Calculated properties

Q: What does G₀W₀@r2SCAN + r2SCAN+rVV10 relaxation energies give for Sn on W's site in 2H-WS2 in P63/mmc (remark: not converged with the cell's size; not checked against measurements)?
A: The transition level above valence band (-1/-2) is 1.12 eV.

Q: What does LAK on r2SCAN geometries give for an H on metal at interstitial H (charge -1) in amorphous Ga-Zn oxide (Ga:Zn = 1:2) (remark: such values missed their lab check, which had only other elements; a learned potential made the glass; some sites include a lasting rearrangement of the glass; most sites probably have a lower form)?
A: The size of the quadrupole coupling C_Q of ²H (mean over 8 sites) is 0.061 MHz, the size of the quadrupole coupling C_Q of ²H (lowest of 8 sites) is 0.042 MHz, the size of the quadrupole coupling C_Q of ²H (highest of 8 sites) is 0.083 MHz and the scatter (1σ) of the size of the quadrupole coupling C_Q of ²H (over 8 sites) is 0.011 MHz.

Task: estimate the transition-state theory on rev-vdW-DF2//r2SCAN+rVV10 (no better than guessing on published processes) result for the initial uptake of RuO4 after the inhibitor trichloro(propyl)silane (100 Pa; a layer with a one-molecule gap in each cell wherever it stays) on Cu(111) (bare) versus SiOCH, represented by methylated amorphous SiO2 with 2.8 Si–CH3 and 1.4 OH per nm² (P_prec = 10 Pa) (remark: this method missed its lab check on sticking probabilities; first steps on ideal surfaces, not a film's selectivity; one patch of a glass that a learned potential made; the slab may have a lower form; this approach missed its lab check on selectivity; uptake on Cu(111) may be too high; uptake on SiOCH may be too low).
Answer: log10 of the uptake rate on Cu(111) over that on SiOCH (150 °C) 13.8, log10 of the uptake rate on Cu(111) over that on SiOCH (250 °C) 11.9 and log10 of the uptake rate on Cu(111) over that on SiOCH (350 °C) 10.6

Q: What does a mean-field microkinetic model on rev-vdW-DF2 (worse than guessing on published processes) give for thermal ALD of Ru on Ru(0001) using Ru(tmm)(CO)3 and NH3 (doses: 10 Pa for 2 s then 100 Pa for 10 s, with 5 s purges, tmm: trimethylenemethane) (remark: this model missed its lab check; the model has no sink for the precursor's carbon, so any that stays limits growth; no growth of Ru, with solid C favoured; that may be false, as this functional puts deposition too far uphill)?
A: The net Ru growth per cycle (100 °C) is 0.00 atoms/nm², the net Ru growth per cycle (200 °C) is 0.00 atoms/nm² and the net Ru growth per cycle (300 °C) is 0.053 atoms/nm².

Q: What does RPBE give for Pd segregated at the Σ9 (114)[1-10] symmetric tilt grain boundary in bcc Mo (solute coverage of one atom per 0.84 nm²) (remark: the same calculation in r2SCAN missed its lab check)?
A: The segregation energy from a substitutional site in bulk Mo (negative if bound) (most stable site) is -0.95 eV.

Q: What does DFT-HSE06 give for F on O's site next to Ti on Hf's site in HfO2 in Pca21 (in its lowest form at each charge) (remark: the supercell may bias an open shell's anisotropy; not checked against measurements)?
A: The slope of the formation energy with tensile biaxial strain in the (001) plane (charge -1, Fermi level at the valence band top) is -23 meV/% and the slope of the formation energy with tensile strain under uniaxial stress along [100] (charge -1, Fermi level at the valence band top) is 17 meV/%.

Q: What does PBEsol on rescaled r2SCAN geometries give for C_i migration in orthorhombic titanium monosilicide in No. 62 (remark: not checked against measurements; reaching this path from the most stable site may cost more)?
A: The migration barrier for diffusion along [010] (without zero-point energy) is 1.56 eV and the migration barrier for diffusion along [010] (with zero-point energy from r2SCAN) is 1.55 eV.

Task: estimate the transition-state theory on rev-vdW-DF2//r2SCAN+rVV10 result for the reaction O-[C4H12NSi]* + Hf(MeCp)2Me(OMe) → O-Hf(MeCp)2(OMe)* + [C4H12NSi]Me (Hf(MeCp)2Me(OMe) = methoxo(methyl)bis(methylcyclopentadienyl)hafnium) at a full inhibitor layer of bis(dimethylamino)dimethylsilane (bound by SiMe2(NMe2)2 + H* → SiC4H12N* + C2H7N; 2.1 per nm²) on a-SiO2 slab with 4.1 surface OH per nm² (supercell area 1.45 nm², p_gas = 10 Pa) (remark: not checked against measurements; a higher saddle may lie on the way; an unconfirmed saddle; one patch of a glass that a learned potential made; the slab has a lower form; with estimated vibrations).
Answer: log10 of the net rate per site in s⁻¹, ignoring competing reactions (150 °C) -26.9, log10 of the net rate per site in s⁻¹, ignoring competing reactions (250 °C) -22.2 and log10 of the net rate per site in s⁻¹, ignoring competing reactions (350 °C) -19.0

Task: estimate the DFT-r2SCAN result for the recoil ejection of SiCl3 from the surface of Si(111) surface capped with one H per outermost atom and then modified by adding HCl at an areal density of 5.2 nm⁻² (outward momentum normal to the surface imparted to the entire SiCl3 moiety, attached via 1 Si–Si bond with its Si lying 1.72 Å beneath the topmost atom, 1.15 nm² simulation cell, 0 K) (remark: this method missed its lab check on differences between elements' cohesive energies).
Answer: frozen-atom removal energy (to take neutral SiCl3 far away with every atom frozen) 3.09 eV

Q: What does ωB97X-D3(BJ) give for the product complex of the gas-phase silylation Ni(CH2CHCH2)Cp + SiH2Cl2 → Ni(SiHCl2)Cp + CH3CHCH2 (singlet)?
A: The H-C distance (bond that the reaction forms) is 1.10 Å and the H-C Mayer bond order (bond that the reaction forms) is 0.96.

Q: What does scalar-relativistic ωB97M-V give for an isolated neutral Ca–Ta atom pair (head-on impact, CM-frame energies, lowest electronic state obtained) (remark: not checked against measurements)?
A: The distance of closest approach (at 300 eV) is 0.841 Å, the distance of closest approach (at 1000 eV) is 0.608 Å and the distance of closest approach (at 3000 eV) is 0.4332 Å.

Q: What does LAK + Boltzmann transport give for hcp Ru(11-20) under a thin melt-quenched SiC layer (layer of 45 atoms per nm², mean of 2 samples, 80 Å² surface cell) (remark: the same calculation in r2SCAN missed its lab check; a learned potential made the layer)?
A: The diffuseness 1 - p of electron scattering (share of drift momentum lost, 0 if specular) is 0.842, the added resistivity times thickness per surface of a thick film (averaged over current directions) is 6.46 μΩ cm nm, the added resistivity times thickness per surface of a thick film (current along [0001]) is 3.47 μΩ cm nm and the added resistivity times thickness per surface of a thick film (current along [1-100]) is 9.45 μΩ cm nm.

Q: What does RPBE//rev-vdW-DF2 give for the C6H6/C54-TiSi2(131) adlayer (Si/Ti-terminated substrate, axes a < b < c) (lateral cell area: 1.11 nm²) (remark: not checked against measurements)?
A: The mean adsorption energy per adsorbate (negative if bound) (0.9 per nm²) is -0.10 eV, the mean adsorption energy per adsorbate (negative if bound) (1.8 per nm²) is 0.08 eV and the mean adsorption energy per adsorbate (negative if bound) (2.7 per nm²) is 0.07 eV.

Q: What does LDA + Kubo-Greenwood on PBEsol geometries give for randomly placed interstitial N atoms in Ir in Fm-3m (2.9 per 100 lattice sites, atoms at rest, averaged over directions) (remark: not checked against measurements)?
A: The residual resistivity is 12.5 μΩ cm and the residual resistivity per defect concentration is 4.3 μΩ cm per % of sites.

Q: What does r2SCAN ΔSCF on r2SCAN+rVV10 geometries give for a C atom (bonded to H, N and C; one of 2 alike) of intact adsorbed pyridine on InGaZnO4 (amorphous, bare surface) (adsorbed at a surface density of 0.86 × 10¹⁴ per cm²) (remark: its lab check passed, but had no case like this; one small patch, and a learned potential made the glass)?
A: The core-level C 1s binding energy (from the vacuum level of the adsorbate-free surface, calibrated to one measured line) is 291.88 eV.

Task: estimate the DFT-r2SCAN result for a Ge dangling bond (backed by two Si and one Ge) with added H near the interface of SiO2 on relaxed Si0.75Ge0.25(001) (0.9 angstroms inside the Si0.75Ge0.25 from interface 1) (remark: one site in one model; a lower structure may be missing; the same calculation in HSE06 missed its lab check).
Answer: binding energy (positive if bound) relative to a free H atom (charge 0 before and after) 3.30 eV, binding energy (positive if bound) relative to a free H atom (Fermi level at the VBM of Si0.75Ge0.25) 3.30 eV, binding energy (positive if bound) relative to a free H atom (Fermi level at mid-gap of Si0.75Ge0.25) 3.23 eV and binding energy (positive if bound) relative to a free H atom (Fermi level at the CBM of Si0.75Ge0.25) 2.89 eV

Q: What does rev-vdW-DF2 with HSE06 band edges give for F replacing S (F_S) in molybdenite (molybdenum disulfide) in No. 194 (chemical potentials referenced to the elemental phases) (remark: not checked against measurements)?
A: The formation energy with Fermi level in mid gap is -0.33 eV and the most stable charge with Fermi level in mid gap is 1 e.

Q: What does r2SCAN on HSE06 geometries give for Ga replacing Ti (Ga_Ti) in rutile titanium dioxide in No. 136 (charge 0, spin 1/2, about C1 symmetry, nucleus: O with 3 Ti at 1.92 to 2.04 Å, 2.74 Å from the atom with the most spin, mean of 2 alike) (remark: in a test radical the isotropic part was over 25% off the all-electron value)?
A: The isotropic ¹⁷O hyperfine coupling a is -4.66 MHz and the axial ¹⁷O hyperfine coupling b (A∥ = a + 2b) is -4.91 MHz.

Q: What does DFT-HSE06 give for half-Heusler MgNiSb in No. 216 (cell and coordinates from the r²SCAN meta-GGA)?
A: The product ρλ of resistivity and mean free path (constant mean free path) is 10.4 ×10⁻¹⁶ Ω m².

Task: estimate the ωB97M-V//ωB97X-D3(BJ) result for gaseous InH2(SMe) (name: dihydrido(methanethiolato)indium) (remark: not checked against measurements).
Answer: vertical ionization energy 8.96 eV, adiabatic ionization energy 8.47 eV, vertical electron affinity 0.09 eV, adiabatic electron affinity 0.72 eV and anion vertical detachment energy 1.52 eV

Q: What does HSE06+D3(BJ) give for an Hf2=O• dangling bond near the a-HfO2/1L WSe2 interface (1.5 Å into the amorphous HfO2 from interface 1, total charge 0, reaction: O-H + H′2 → O-H′ + HH′) (remark: one path at one site in one model; not checked against measurements)?
A: The energy of the initial state relative to the neutral passivated site alone and H2 in the gas is -0.18 eV, the energy of the transition state relative to the neutral passivated site alone and H2 in the gas is 1.80 eV and the energy of the final state relative to the neutral passivated site alone and H2 in the gas is -0.10 eV.

Task: estimate the HSE06 (partly with r2SCAN force constants) + T-matrix and Boltzmann transport result for Se replacing N (Se_N) in 2H-aluminum nitride (defects of charge +1 at 1 × 10²⁰ cm⁻³, no scattering by free electrons or holes) (remark: the same calculation in r2SCAN missed its lab check on dopants that give free carriers; the defect's scattering is probably a little low).
Answer: lattice thermal conductivity at 300 K (perpendicular to c) 131 W/(m K) and lattice thermal conductivity at 300 K (along c) 130 W/(m K)

Task: estimate the r2SCAN+rVV10 result for free-standing defect-free H-phase WSe2 monolayer with one Ru adatom, at 4% biaxial tensile strain (remark: not checked against measurements).
Answer: barrier to pass through the sheet from its deepest site 1.07 eV

Task: estimate the DFT-r2SCAN result for C on As's site next to O on As's site in zinc-blende AlAs in F-43m (in its lowest form at each charge) (remark: not checked against measurements).
Answer: lowest principal value of the elastic dipole (positive if it expands the crystal) (charge 0) -27.5 eV, middle principal value of the elastic dipole (positive if it expands the crystal) (charge 0) -27.4 eV and highest principal value of the elastic dipole (positive if it expands the crystal) (charge 0) -12.7 eV

Task: estimate the ωB97X-D3(BJ) result for gaseous SiClBr⁻ (doublet, anion of: bromochlorosilylene).
Answer: Hirshfeld charge on the Si atom -0.28 e, Hirshfeld charge on the Cl atom -0.34 e, Hirshfeld charge on the Br atom -0.38 e, Hirshfeld spin population on the Si atom 0.83, Hirshfeld spin population on the Cl atom 0.09 and Hirshfeld spin population on the Br atom 0.09

Q: What does DFT (LDA) give for Zn-Zr co-doped wurtzite Al0.75Sc0.25N with 4.17% Zn and 4.17% Zr on the cation sites (0 GPa, Al32Sc12Zr2Zn2N48 quasirandom supercell, single configuration) (remark: the same calculation in r2SCAN+rVV10 missed its lab check)?
A: The electromechanical coupling kt² is 22.0 %.

Q: What does HSE06-D3(BJ) on r2SCAN+rVV10 geometries give for antiparallel-stacked bilayer PtSe2 (AbC CbA) (ε_biaxial = +4%, registry given bottom first, anions in caps) (remark: not checked against measurements; sensitive to the layer spacing, which this method didn't relax)?
A: The energy relative to AbC AcB stacking is 255.80 meV per unit cell.

Q: What does r2SCAN+rVV10 give for the reaction O-H* + Mo(NMe2)4 → O-Mo(NMe2)3* + HNMe2 (Mo(NMe2)4 = tetrakis(dimethylamido)molybdenum) at a full inhibitor layer of bis(dimethylamino)dimethylsilane (bound by SiMe2(NMe2)2 + H* → SiC4H12N* + C2H7N; 1.8 per nm²), less one molecule per cell, on amorphous Al2O3 with 7.2 OH per nm² (1.11 nm² cell) (remark: an unconfirmed saddle; one patch of a glass that a learned potential made; the slab has a lower form)?
A: The reacting H-N distance at the transition state is 1.54 Å, the reacting Mo-O distance at the transition state is 2.50 Å, the reacting O-H distance at the transition state (shortest of 3) is 1.05 Å, the reacting O-H distance at the transition state (longest of 3) is 1.42 Å and the reacting Mo-N distance at the transition state is 2.09 Å.

Task: estimate the RPBE//rev-vdW-DF2 result for the reaction MoO(NH)Cl3* + H* → MoO(NH)Cl2* + HCl* on Mo/N-terminated β-Mo2N(001) (remark: a much lower path may exist; only an estimate, as no saddle converged).
Answer: activation barrier from the separately adsorbed reactants 1.70 eV

Task: estimate the HSE06-D3(BJ)//r2SCAN+rVV10 result for the reaction N-H* + MoCl5 → N-MoCl4* + HCl at a full inhibitor layer of 2,2,6,6-tetramethyl-3,5-heptanedione (enol) (bound by Hthd + NH2* → C11H19O2* + NH3; 1.7 per nm²), less one molecule per cell, on amorphous Si3N4 with 4.3×10¹⁴ cm⁻² NH2 and 4.3×10¹⁴ cm⁻² NH (slab cell with a surface area of 1.16 nm²) (remark: not checked against measurements; an unconfirmed saddle; its edge-sharing tetrahedra may be unusually reactive; its electronic state is in doubt; one patch of a glass that a learned potential made; the adsorbed precursor is ionized, so this holds only at about one per cell; the reference layer relaxed to a lower form; the slab has a lower form).
Answer: activation barrier (from the adsorbed state) -0.30 eV

Task: estimate the rev-vdW-DF2 with HSE06 band edges result for Na replacing Ga (Na_Ga) in zinc blende gallium antimonide (chemical potentials referenced to the elemental phases) (remark: an unsure finite-size correction; not checked against measurements).
Answer: formation energy with Fermi level in mid gap 1.07 eV and most stable charge with Fermi level in mid gap -2 e

Q: What does DFT-r2SCAN give for cubic indium antimonide in No. 216 ([111] tensile deformation with full transverse and shear relaxation)?
A: The Young's modulus (at small strain) is 71 GPa.